First-principles data

Crystal & Symmetry & Case & Method & Remark & Surface energy σ [J m-2] \\
\hline
trigonal V$_{4}$Au$_{2}$CN(10-10) & P-3m1, no. 164 & d$_{slab}$ = 7.6 Å & hybrid DFT (HSE06) & doubtful: it includes the strain energy of another functional's geometry & 2.44 \\
monoclinic TiMo$_{8}$(100) & C2/m, no. 12 & d$_{slab}$ = 12.0 Å & DFT (LDA) & doubtful: it includes the strain energy of another functional's geometry & 3.57 \\
trigonal ordered Cd$_{0.25}$Zn$_{0.75}$Se$_{0.5}$Te$_{0.5}$(11-20) & P3m1, no. 156 & d$_{slab}$ = 8.4 Å & rMS-RPBEl & doubtful: it includes the strain energy of another functional's geometry & 0.05 \\
tetragonal Mg$_{2}$ScCu(100) & I4/mmm, no. 139 & d$_{slab}$ = 4.5 Å & DFT-PBEsol & - & 1.10 \\
TaV2Ge6 & C222 & (001) surface, 13.2 Å film & DFT-PBEsol & - & 1.78 \\
monoclinic Pd$_{4}$Cu$_{3}$In$_{2}$(010) & C2/m, no. 12 & d$_{slab}$ = 4.0 Å & DFT-PBEsol & - & 1.50 \\
monoclinic CaZnTeO$_{5}$(110) & C2/c, no. 15 & d$_{slab}$ = 10.1 Å & BEEF-vdW & doubtful: it includes the strain energy of another functional's geometry & 0.73 \\
orthorhombic LiO$_{2}$(001) & Pbca, no. 61 & d$_{slab}$ = 7.4 Å & vdW-DF-cx & doubtful: it includes the strain energy of another functional's geometry & 0.45 \\
tetragonal Ba$_{7}$GaBi$_{2}$O$_{2}$(100) & I4/mmm, no. 139 & d$_{slab}$ = 7.9 Å & SevenNet-0 (machine-learned potential) & - & 0.29 \\
CrCo$_{2}$Ge Heusler alloy(110) & - & d$_{slab}$ = 8.0 Å & WC & doubtful: it includes the strain energy of another functional's geometry & 2.27 \\
orthorhombic Sc$_{3}$NiCu$_{2}$(010) & Cmmm, no. 65 & d$_{slab}$ = 6.7 Å & MACE-MPA-0 (machine-learned potential) & - & 1.26 \\
trigonal In$_{2}$Sn$_{7}$(10-10) & P-31m, no. 162 & d$_{slab}$ = 14.8 Å & hybrid DFT (HSE06) & doubtful: it includes the strain energy of another functional's geometry & 0.38 \\
hexagonal Ti$_{2}$TaCu$_{6}$(10-10) & P6/mmm, no. 191 & d$_{slab}$ = 12.6 Å & SG4 & doubtful: it includes the strain energy of another functional's geometry & 2.45 \\
Hg2ZnSTe2 & P3m1 & (11-20) surface, 8.7 Å film & DFT-PBEsol & - & 0.19 \\
tetragonal MgZrN$_{2}$(110) & I4$_{1}$/amd, no. 141 & d$_{slab}$ = 4.7 Å & DFT (LDA) & doubtful: it includes the strain energy of another functional's geometry & 3.14 \\
rhombohedral MgSc$_{4}$AgZn$_{2}$(11-20) & R-3m, no. 166 & d$_{slab}$ = 4.8 Å & r2SCAN+SOC & doubtful: it includes the strain energy of another functional's geometry & 1.30 \\
Ta2AgAl3 & P63/mmc & (10-10) surface, 13.4 Å film & DFT (r2SCAN) & - & 2.17 \\
monoclinic Cu$_{2}$In$_{2}$Sb(100) & C2/m, no. 12 & d$_{slab}$ = 12.9 Å & MACE-MPA-0 (machine-learned potential) & - & 0.39 \\
hexagonal HfNbCSn(10-10) & P6$_{3}$mc, no. 186 & d$_{slab}$ = 8.4 Å & hybrid DFT (HSE06) & doubtful: it includes the strain energy of another functional's geometry & 2.46 \\
hexagonal Y$_{3}$CBi(10-10) & P6$_{3}$/mmc, no. 194 & d$_{slab}$ = 17.5 Å & HSEsol & doubtful: it includes the strain energy of another functional's geometry & 0.58 \\
orthorhombic InBiO$_{4}$(010) & Cmmm, no. 65 & d$_{slab}$ = 10.6 Å & HISS & doubtful: it includes the strain energy of another functional's geometry & 0.67 \\
tetragonal ordered Cd$_{0.25}$Zn$_{0.75}$O(100) & I-42m, no. 121 & d$_{slab}$ = 9.4 Å & DFT-PBEsol & - & 1.88 \\
orthorhombic PuSi(001) & Pnma, no. 62 & d$_{slab}$ = 5.6 Å & PBEsol+SOC & - & 1.56 \\
orthorhombic CaNiIn$_{2}$(001) & Cmcm, no. 63 & d$_{slab}$ = 3.8 Å & r2SCAN+rVV10 & doubtful: it includes the strain energy of another functional's geometry & 1.31 \\
tetragonal Hf$_{2}$TaNi(110) & P4/mmm, no. 123 & d$_{slab}$ = 13.2 Å & hybrid DFT (HSE06) & doubtful: it includes the strain energy of another functional's geometry & 1.93 \\
HfCuGeSi & P4/nmm & (101) surface, 10.3 Å film & DFT-PBEsol & - & 1.92 \\
tetragonal TiTa$_{2}$Ru$_{4}$Al(110) & P4/mmm, no. 123 & d$_{slab}$ = 10.9 Å & DFT-PBEsol & - & 2.52 \\
rhombohedral La$_{4}$InGa$_{2}$(10-11) & R-3m, no. 166 & d$_{slab}$ = 13.4 Å & r2SCAN+SOC & - & 0.86 \\
trigonal Ru$_{2}$RhCo$_{3}$(11-20) & P3m1, no. 156 & d$_{slab}$ = 3.9 Å & DFT (r2SCAN) & doubtful & 2.67 \\
tetragonal ordered ZrIn$_{0.5}$Al$_{0.5}$(100) & I-4m2, no. 119 & d$_{slab}$ = 10.4 Å & hybrid DFT (HSE06) & doubtful: it includes the strain energy of another functional's geometry & 1.75 \\
cubic Cs$_{2}$RbFeF$_{6}$(110) & Fm-3m, no. 225 & d$_{slab}$ = 13.0 Å & CHGNet 0.3.0 (machine-learned potential) & - & 0.23 \\
Sc4AgIn2Ga & R-3m & (10-10) surface, 4.2 Å film & DFT (r2SCAN) & - & 1.26 \\